Simulation summary

Mn9AgIr2N3 in P-3m1 by r²SCAN (remark: doubtful: it includes the strain energy of another functional's geometry) => mixing enthalpy with respect to Pm-3m Mn₃IrN and Pm-3m Mn₃AgN -10.29 meV atom⁻¹